gaseous dicobalt hexacarbonyl tert-butylacetylene (CCTBA), O atom (bonded to C; one of 6 alike), one molecule in free space
functional: RPBE ΔSCF on r²SCAN+rVV10 geometries
O 1s core ionization energy (vacuum-level reference, calibrated using one measured peak): 539.28 eV
O 1s chemical shift referenced to the oxygen atom bonded to 2 H in the free H2O molecule: -0.62 eV

third transition state in the aqueous cleavage of the B-N bond of B(OH)2-NHB(NH2)2 (a cluster model of boron nitride) by F⁻, 3 further explicit waters, etchant at 1 mol/L, associative path; at this point: H transfer
functional: ωB97M-V/SMD//B3LYP-D4
Wiberg bond order between the central B and the leaving N: 0.52
partial charge on the central B from IAO population analysis: 0.92 e
IAO atomic charge on the departing N atom: -0.74 e

uncovered (0001) face of ruthenium, C atom (bonded to N and 2 C) of intact adsorbed aniline, adsorption density 0.99 nm⁻²
functional: r²SCAN ΔSCF on r²SCAN+rVV10 geometries
remark: its lab check passed, but had no case like this
Fermi-referenced C 1s XPS binding energy calibrated to a single measured peak: 285.91 eV

reduced-density amorphous InGaZnO4 (ρ = 4.75 g cm⁻³), O atom (bonded to 1 In, 1 Ga and 1 Zn at 1.87 to 2.16 Å), no defects, quench #1
functional: LAK on r²SCAN geometries
remark: such values missed their lab check; a learned potential made the glass
oxygen-17 quadrupolar coupling C_Q: -4.28 MHz

amorphous SiO2 with 4.1 OH per nm², MoCl5 adsorbed on a full inhibitor layer of (3-aminopropyl)triethoxysilane (bound by APTES + H* → SiC7H18NO2* + C2H6O; 1.4 per nm²), less one molecule per cell,, 1.45 nm² cell
functional: r²SCAN+rVV10
remark: not checked against measurements; one patch of a glass that a learned potential made; the slab has a lower form
adsorption energy of the intact molecule, negative when bound: -1.48 eV

clean Si(001)-2×1, strained by −3.0% in its plane, reaction Sn (adatom) + Si (top layer) → Sn (top layer) + Si (adatom) (incorporation of an adatom), 2.22 nm² cell
functional: HSE06-D3(BJ)//r²SCAN+rVV10
remark: not checked against measurements
E_inc (negative = favorable): 0.30 eV

gaseous Ir(OH)3⁻, doublet, anion of: trihydroxoiridium
functional: ωB97X-D3(BJ)
iridium–oxygen distance (centre to ligand): 1.969 Å
θ_min(O–Ir–O): 92 °
largest oxygen–iridium–oxygen bond angle: 177 °

amorphous phase of TiO2, reaction Ti-O + H2O → Ti-OH + H-O of one molecule with one Ti-O bond, attack at the Ti of one TiO6 unit, 1.92 Å bond taken as typical, leaving O shared by 3 Ti at 97° and 155° to this bond
functional: r²SCAN+rVV10
remark: a learned potential made the glass; other bonds change too; rough, as the saddle's unstable mode wasn't resolved; the attacked bond doesn't fully break; a higher saddle may lie on the way
ZPE correction to the barrier measured from the separated reactants (free gas and empty glass): 0.05 eV